Calculated properties

formula	symmetry	system	method	remark	result
gas-phase dissociation Ru(EtCp)(CO)2⁺ (rearranged) → Ru(CO)2⁺ + EtCp	-	-	ωB97M-V//ωB97X-D3(BJ)	not checked against measurements	dissociation energy D_0 4.85 eV
electron-attachment-induced fragmentation of vapor-phase Mg(SiH3)Cl into Mg(SiH3)⁻ and neutral Cl	-	-	PBE0-D3(BJ)//ωB97X-D3(BJ)	not checked against measurements	0 K thermochemical threshold energy 3.52 eV
N(ads) on bare Mo(110), atomic adsorption	-	0.89 adsorbates per nm²	rev-vdW-DF2	-	closest bonding distance of adsorbate N to surface Mo 1.96 Å
phosphorus grain boundary diffusion in fcc copper at the Σ9 (221)[1-10] symmetric tilt GB	-	-	r2SCAN	this method missed its lab check	sum of migration energy along [1-10] and any defect formation energy 0.85 eV; sum of migration energy along [11-4] and any defect formation energy 1.38 eV; change in diffusion activation energy from bulk to boundary (direction of lowest activation energy) -0.66 eV; Ea,gb(min) − Ea,bulk + ΔE_seg -1.26 eV
the aqueous conversion of [Zr(H3SiO4)(OH)3(H2O)2] (distorted octahedral, singlet, ligand bound by 1 O, protonated at O ×3) to [Zr(H3SiO4)(OH)3(H2O)3] (capped trigonal prismatic, singlet, ligand bound by 1 O, protonated at O ×3)	-	balanced by liquid water; ligand, in any protonation state: silicate	LC-ωPBE-D3(BJ)/SMD//B3LYP-D4 with no outer waters	not checked against measurements	standard free energy change ΔG° at 25 °C 49.5 kJ mol⁻¹
first transition state in the aqueous cleavage of the Si-N bond of Si(NH2)3-NHSiH3 (a cluster model of silicon nitride) by water (helped by acetic acid)	-	3 further explicit waters, etchant at 1 mol/L, associative path; at this point: Si-O forms	ωB97M-V/SMD//B3LYP-D4	-	Si(central)–N(leaving) Wiberg index 0.78; intrinsic atomic orbital (IAO) charge on the Si center 1.74 e; IAO-derived partial atomic charge on the N being displaced -1.20 e; Wiberg bond order (WBO) of the forming silicon–oxygen bond 0.17
a-InGaZnO4 (cooling rate 3 K/ps)	-	O atom (neighbours Ga at 1.78 Å (which has 4 O), Zn at 2.02 Å (4 O), In at 2.18 Å (5 O); 2.22 Å from the defect) at an O vacancy (charge +2; the missing O was bonded to 2 In and 1 Ga; nearest metals In at 2.5 Å, In at 2.6 Å, Ga at 2.6 Å, Ga at 3.2 Å and Zn at 3.2 Å), convolved with a 1 eV broadening function, energies calibrated on the observed peak of ZnO	LAK with a full core hole on r²SCAN geometries	not checked against measurements; a learned potential made the glass	X-ray absorption cross-section σ at O K-edge peak 1 of 3 0.81 Mb; maximum cross-section σ_max of O K-edge absorption peak 2 of 3 0.74 Mb; photoabsorption cross-section σ at the 3rd of 3 O K-edge peaks 0.76 Mb
α-cristobalite SiO2(101) with 4.9 single silanols per nm²	-	reaction O-InMe2* + H → O-InMe(CH2)* + H2 (hydrogen abstraction by a radical; following O-H* + InMe3 → O-InMe2* + CH4; the grafted In is bonded to one O and one OH of the surface), 1.63 nm² cell	rev-vdW-DF2//r²SCAN+rVV10	not checked against measurements; no other adsorption site was searched	energy change on reactant adsorption (adsorbed minus separated) -0.01 eV
a Si dangling bond (backed by three O) near the interface of nitrided SiO2 on Si(110)	-	6.1 Å into the amorphous SiO2 from interface 1, total charge 0, reaction: Si• + H2 → Si-H + H	HISS	one path at one site in one model; the same calculation in HSE06 missed its lab check	initial-state energy relative to the isolated neutral dangling bond and gas-phase H2 0.02 eV; ETS relative to neutral DB + H2(g) 0.48 eV; energy of the reaction-path end point relative to the neutral dangling bond and H2 at infinite separation 0.27 eV; ΔE_rxn (separated reactants → separated products) 0.24 eV
rhombohedral antimony tritelluride	-	F_Te, Wyckoff 3a site, 6-fold coordinated by Sb, mean neighbour distance 3.16 Å	HSE06	an unsure finite-size correction; spin-orbit coupling matters here, and is left out; this method missed its lab check	(+/−) charge transition level above the VBM 0.24 eV; (+/−) charge transition level below the CBM 0.19 eV
the aqueous cleavage of the Si-Si bond of SiH2(SiH3)-SiH3 (a cluster model of silicon) by NH3	-	3 further explicit waters, etchant at 1 mol/L, direct path with no adduct	B3LYP-D4/C-PCM	this method missed its lab check	free energy rise between the two structures that determine the ωB97M-V barrier (25 °C) 145.6 kJ mol⁻¹
elemental silicon (Si)	-	Y_i, charge 0, spin 3/2, about Td symmetry, nucleus: Y with 10 Si at 2.56 to 2.84 Å, part of the defect and with the most spin	DD-PBE0 on HSE06 geometries	the ground state is unsure; probably depends on the cell's size	spin density integrated over the atom's Voronoi cell 0.383 electrons
3C-carborundum	#216	Mo_C	r²SCAN with HSE06 band edges	less sure for a partly filled d or f shell	(2+/+) charge transition level above the VBM 1.34 eV; (2+/+) charge transition level below the CBM 0.89 eV; (+/0) charge transition level above the VBM 1.91 eV; donor ionization energy (+/0) 0.32 eV
gaseous ScH(vinyl)2	-	name: hydridodivinylscandium	binary-encounter-Bethe (BEB) theory on Hartree-Fock orbitals with an ωB97M-V threshold	not checked against measurements; Hartree-Fock's electronic state may differ from DFT's	Maxwellian electron-impact ionization rate coefficient at Te = 2 eV 5.4e-16 m³/s; Maxwellian electron-impact ionization rate coefficient at Te = 3 eV 4e-15 m³/s; Maxwellian electron-impact ionization rate coefficient at Te = 5 eV 2.3e-14 m³/s; Maxwellian electron-impact ionization rate coefficient at Te = 10 eV 1.1e-13 m³/s
β-Si3N4	P63/m	P on N's site, charge -1, spin 1/2, on the N site with 3 Si at a mean 1.74 Å, about C1 symmetry, nucleus: Si with 4 N at 1.71 to 1.73 Å, 4.77 Å from the atom with the most spin	r²SCAN on HSE06 geometries	this charge is never the stable one; the isotropic part lacks core polarization	²⁹Si isotropic hyperfine coupling constant -77.1 MHz; anisotropic ²⁹Si hyperfine constant b (A∥ = a + 2b) -3.52 MHz
Cu2O(100) with 5.6 bridging OH per nm² (a model of copper's native oxide)	-	trichloro(cyclopentadienyl)hafnium adsorbed, 1.43 nm² cell	r²SCAN+rVV10	includes a rearrangement of the surface	adsorption-induced change in cell dipole moment, positive with the positive end outward 0.19 e Å; zero-point energy correction to the adsorption energy 0.03 eV; molar entropy of adsorption (harmonic) at 250 °C and 1 bar -202 J/(mol K)
amorphous MoO3 surface bearing 4.1 OH groups per square nanometer, a model of the native oxide on Mo metal	-	reaction HfCp2Me2 → HfC12H16* (in which its Hf-C bond parts; HfCp2Me2 = bis(cyclopentadienyl)dimethylhafnium), 1.46 nm² supercell	optB88-vdW//r²SCAN+rVV10	not checked against measurements; one patch of a glass that a learned potential made	ΔE_rxn (separated reactants → adsorbed products) -3.49 eV
C atom adsorbed on Rh(211) at an O precoverage of 7.5 nm⁻²	-	surface cell area 1.07 nm²	rev-vdW-DF2	the layer rearranges into a higher form than its reference, and a lower one may exist	shortest interfacial C–Rh bond, adsorbate C to surface Rh 1.94 Å
solid Ca(C9H19N4)2 (C9H19N4 has SMILES CC(=CC(C)=NN(C)C)[N-]N(C)C)	-	molecular crystal, space group P21/c, 4 formula units per primitive cell	rev-vdW-DF2	-	crystal density 1.178 g/cc; unit-cell length along the unique axis 8.445 Å
cubic cobalt disilicide (CoSi2)	#225	Al diffusion via vacancies, at a Si lattice site with a paired Si vacancy, rich limits bounded by the pure elements or by spontaneously forming vacancies, no competing compounds included	optB86b-vdW on r²SCAN geometries	the same calculation in r2SCAN missed its lab check; a structure wasn't relaxed in its final electronic state; a saddle isn't fully relaxed; an upper bound; diffusion in real samples may be far faster	Ea for diffusion, equilibrium cv, Co-rich 3.16 eV; Ea for diffusion, equilibrium cv, Si-rich 3.83 eV
anatase-phase TiO2 with 1 Er substituted for Ti and 1 H inserted interstitially in a cell of 8 formula units	-	lowest-energy config. found, stress = 0, SG P1, ideal anatase axes, a ≤ b, single domain, const. strain, T = 0 K	PBEsol	the same calculation in r2SCAN+rVV10 missed its lab check; functionals disagree over twofold along one direction; functionals disagree on whether it's polar; the cell is polar, so this may be a frozen ferroelectric's response	avg. static dielectric constant κ 62.3; total (electronic + ionic) dielectric constant along a 47.6; static εr along b 114; static relative permittivity along the c axis 25.3
monoclinic SrCu2Sn2	#12	r²SCAN geometry, b < c < a setting	PBEsol + Boltzmann transport with a constant mean free path	not checked against measurements	orbital MR (B ⊥ I, Bλ = 100 T nm, three-axis average) 1.3 %; orbital MR (B ⊥ I, Bλ = 1000 T nm, three-axis average) 36 %; orbital magnetoresistance with field parallel to current (average of three axes, B times mean free path = 100 T nm) 0.56 %; orbital magnetoresistance with field parallel to current (average of three axes, B times mean free path = 1000 T nm) 15 %
amorphous InGaZnO_x (In/Ga/Zn molar ratio 1/3/6)	-	O atom (bonded to 1 In, 1 Ga and 1 Zn; 3.98 Å from the defect) at an O vacancy holding one H (charge -1; as H on metal; the missing O was bonded to 1 Ga and 2 Zn; nearest metals Ga at 1.5 Å, Zn at 1.7 Å, Zn at 1.8 Å, Zn at 2.7 Å and Ga at 3.3 Å)	r2SCAN	not checked against measurements; a learned potential made the glass; metals trap two of the electrons, and in HSE06 such forms are almost never as stable as charge +1; without the cell's charged background, about 0.2 eV higher per unit of positive charge; with the core hole its sign may differ	initial-state contribution to the O 1s binding energy shift from the average over O atoms in the defect-free film -0.41 eV; initial-state contribution to the O 1s binding energy shift, referenced to the same atom with no defect present -0.07 eV
gaseous TiI	-	name: titanium monoiodide	binary-encounter-Bethe (BEB) theory on Hartree-Fock orbitals with an ωB97M-V threshold	not checked against measurements; Hartree-Fock's electronic state may differ from DFT's	total cross section for ionization by electron impact at 50 eV 10.2 Å²; total cross section for ionization by electron impact at 70 eV 9.90 Å²; total cross section for ionization by electron impact at 100 eV 9.01 Å²; total cross section for ionization by electron impact at 200 eV 6.62 Å²; total cross section for ionization by electron impact at 500 eV 3.71 Å²; total cross section for ionization by electron impact at 1000 eV 2.21 Å²
amorphous TiO2 with 4.1 OH per nm²	-	reaction O-H* + MoO2Cl2 → O-MoO2Cl* + HCl at a full inhibitor layer of butanethiol (bound by BuSH + OH* → C4H9S* + H2O; 2.7 per nm²), 1.46 nm² cell	HSE06-D3(BJ)//r²SCAN+rVV10	not checked against measurements; an unconfirmed saddle; one patch of a glass that a learned potential made	transition-state energy relative to the separated reactants -0.79 eV; activation barrier relative to the adsorbed state 0.69 eV; inhibitor-induced shift in transition-state energy (inhibited minus uninhibited surface, each at its best site) 0.27 eV
o-hafnium dioxide	#29	O_i-Si_Hf pair, ground-state structure at each charge state q	r2SCAN	the supercell may bias an open shell's anisotropy; not checked against measurements	biaxial strain coefficient of the formation energy ((001) plane, tensile strain positive) in charge state +1, Fermi energy at the valence-band maximum -192 meV/%; dE_f/dε (uniaxial stress ∥ [100], tensile ε > 0, q = +1, EF = E_VBM) -101 meV/%
gaseous BMe2I	-	name: iododimethylborane	ωB97M-V//ωB97X-D3(BJ)	-	weight of I-centered 5p orbitals in the vertical-ionization hole orbital 93 %; weight of C-centered 2p orbitals in the vertical-ionization hole orbital 5 %; r_rms (ionized orbital, vertical ionization) 1.6 Å
tetragonal Ta4N3	#139	Al_i, alloy with ordered site occupancies	RPBE on r²SCAN geometries	not checked against measurements	solution energy of Al relative to bulk Al 5.65 eV
TiN(001)/a-HfO2/TiN(001) stack with 5.2 extra O atoms per nm²	-	N atom (bonded to 1 Al at 1.86 Å and 3 Ti at 1.97 to 2.03 Å; bonded to the added Al; in the electrode's outer plane) at Al on Ti's site (0.9 Å outside the electrode's outer plane) in a stack	PBEsol ΔSCF on r²SCAN geometries	atoms' shifts narrowly missed their lab check; one small model of the interface; the stack has a lower, rebuilt form; includes a wider rearrangement of the stack; atoms move off their sites	XPS binding-energy shift of N 1s from the same atom's defect-free value -0.51 eV; initial-state part of the defect-induced N 1s BE shift (same atom, with vs. without the defect) -0.71 eV; final-state relaxation contribution to the N 1s BE shift vs. the same atom with no defect 0.20 eV
reaction Hf(N(CH3)2)* → Hf(CH3NCH2)* + H* on Hf/N-terminated HfN(100)	-	-	rev-vdW-DF2	the program warned about an electronic state; the barrier may be too low, as DFT didn't follow the whole path	r(C···H) of the scissile bond in the transition structure 1.49 Å; magnitude of the imaginary frequency at the transition state in the rigid-slab approximation 1131 1/cm; net Bader charge of the adsorbate at the transition state -0.17 e; zero-point energy contribution to the forward activation barrier -0.15 eV
amorphous In-Ga-Zn oxide (In:Ga:Zn = 2:1:2)	-	O atom (bonded to 1 In, 1 Ga and 1 Zn; 2.67 Å from the defect) at interstitial H (charge -1; as a hydroxyl; nearest metals Ga at 2.3 Å, In at 2.4 Å, In at 2.6 Å, Zn at 2.7 Å and In at 2.9 Å)	r2SCAN	not checked against measurements; a learned potential made the glass; metals trap two of the electrons, and in HSE06 such forms are almost never as stable as charge +1; without the cell's charged background, about 0.2 eV higher per unit of positive charge; with the core hole its sign may differ	initial-state contribution to the O 1s binding energy shift from the average over O atoms in the defect-free film -0.33 eV; initial-state contribution to the O 1s binding energy shift, referenced to the same atom with no defect present 0.01 eV
polar orthorhombic (space group No. 29) Hf0.5Zr0.5O2 with Sn on 6.25% of cation sites and uncompensated V_O on 3.12% of the O sublattice	-	stress-free, single Hf15Zr15Sn2O62 special quasirandom structure, collective polarization reversal through the Pbcm intermediate with oxygen crossing the cation planes	LDA	the same calculation in r2SCAN+rVV10 missed its lab check; real films switch at far lower fields	theoretical intrinsic coercivity from the steepest slope of the polarization-reversal path, forward 14.9 MV/cm; ideal coercive field from the steepest point of the switching energy profile, backward 15.1 MV/cm